r2SCAN run on mercuric selenide (#36) finished: highest Γ-point phonon frequency of the simulation cell = 174.4 cm⁻¹
HSE06 run on TlCdInI3Br3 (#1) finished: highest Γ-point phonon frequency of the simulation cell = 161.8 cm⁻¹, mixing energy relative to TlCdInBr6 and TlCdInI6 in the P312 structure = 1.869 meV atom⁻¹
r2SCAN+rVV10 run on Ge2F2IBr (#9) finished: highest Γ-point phonon frequency of the simulation cell = 503.2 cm⁻¹
HSE06 run on tungsten trisulphide (#130) (remark: doubtful: it relaxed to a cell whose proportions differ from the given one's by over 8%) finished: highest Γ-point phonon frequency of the simulation cell = 568.4 cm⁻¹
optB88-vdW run on MgCdZn2S3Se (Cm) finished: highest Γ-point phonon frequency of the simulation cell = 341.1 cm⁻¹
r2SCAN run on In3GaN4 (P-43m) finished: highest Γ-point phonon frequency of the simulation cell = 611.5 cm⁻¹, mixing energy relative to GaN and InN in the F-43m structure = 32.89 meV atom⁻¹
optPBE-vdW run on Sc3AlN4 (#38) finished: highest Γ-point phonon frequency of the simulation cell = 701.6 cm⁻¹
SevenNet-0 (machine-learned potential) run on CoFe (#166) finished: highest Γ-point phonon frequency of the simulation cell = 219.4 cm⁻¹
rVV10 run on zinc sulphide (#166) finished: highest Γ-point phonon frequency of the simulation cell = 349.2 cm⁻¹
PBEsol run on Hf2SiGeO8 (#119) finished: highest Γ-point phonon frequency of the simulation cell = 978.2 cm⁻¹, mixing energy relative to HfSiO4 and HfGeO4 in the I41/amd structure = 6.352 meV atom⁻¹
PBEsol run on ZnCdTe2 (#26) finished: highest Γ-point phonon frequency of the simulation cell = 180.3 cm⁻¹
HSE06 run on Zn3SO2 (#6) finished: highest Γ-point phonon frequency of the simulation cell = 537.8 cm⁻¹, mixing energy relative to ZnO and ZnS in the R3m structure = 109.6 meV atom⁻¹
HSE06 run on In3AlSb2As2 (Pmm2) finished: highest Γ-point phonon frequency of the simulation cell = 325.6 cm⁻¹, mixing energy relative to In3AlAs4 and In3AlSb4 in the Pmm2 structure = 25.33 meV atom⁻¹
r2SCAN+D3(BJ) run on Hf2ZrGeO8 (I-4) finished: highest Γ-point phonon frequency of the simulation cell = 773.9 cm⁻¹, mixing energy relative to Zr3GeO8 and Hf3GeO8 in the I-42m structure = -0.400 meV atom⁻¹
r2SCAN run on Na2BF5 (#141) finished: highest Γ-point phonon frequency of the simulation cell = 1082 cm⁻¹
r2SCAN+D3(BJ) run on Ti3SO5 (#157) finished: highest Γ-point phonon frequency of the simulation cell = 636.7 cm⁻¹